First-principles data

We ran LAK on r2SCAN geometries on an In atom (bonded to 5 O; 3.00 Å from the defect) at an O vacancy holding two H (charge 0; as two H on metals; the missing O was bonded to 2 Ga and 1 Zn; nearest metals Zn at 1.7 Å, Ga at 2.0 Å, Ga at 2.7 Å, Zn at 2.8 Å and Zn at 3.5 Å) in reduced-density amorphous InGaZnO4 (ρ = 5.24 g cm⁻³) (remark: such values missed their lab check, which had only other elements; a learned potential made the glass; includes a lasting rearrangement of the glass) and found that its quadrupole coupling constant C_Q of ¹¹⁵In is 227 MHz.

When missing oxygen atom in amorphous Ga-Zn oxide with an Ga-to-Zn atomic ratio of 1:2 (simulation cell of 156 atoms, sample ID 2, Fermi level at the conduction band bottom, energies vs. ½O2) is calculated with HSE (remark: a learned potential made the glass; not checked against measurements; corrected for the glass's own relaxation), the site-minimum formation energy, charge 0 is 2.98 eV.

We ran transition-state theory on HSE06-D3(BJ)//r2SCAN+rVV10 on MoCl5 adsorbed on a full inhibitor layer of methanesulfonic acid (bound by MeSO3H + OH* → CH3SO3* + H2O; 3.4 per nm²), less one molecule per cell, on amorphous SiO2 with 4.1 OH per nm² (1.45 nm² cell) (remark: not checked against measurements; one patch of a glass that a learned potential made; the slab has a lower form; with estimated vibrations) and found that its Arrhenius activation energy of molecular desorption at 400 °C is 0.98 eV, its 250 °C rate constant for desorption as the intact molecule, as log10(k/s⁻¹) is 8.7, its 400 °C rate constant for desorption as the intact molecule, as log10(k/s⁻¹) is 10.9 and its 550 °C rate constant for desorption as the intact molecule, as log10(k/s⁻¹) is 12.2.

When S at the Rh(111)/bcc Ta(110) coincidence interface (one impurity atom per 0.75 nm², near-coincidence match of 6:5 surface cells, in-plane rotation 19.5°, misfit accommodated by straining the tantalum -0.4% and -2.4%) is calculated with r²SCAN (remark: this method missed its lab check; an idealized interface, with no sites tried inside the Ta; the host has moments that may be an artifact; the conductor would break within itself first), the Rice-Wang change in work of separation per solute atom, solute on the Rh fracture surface (negative if embrittling) is -2.51 eV and the solute-induced change in work of separation, with the solute on the Rh side after fracture is -0.54 J m-2.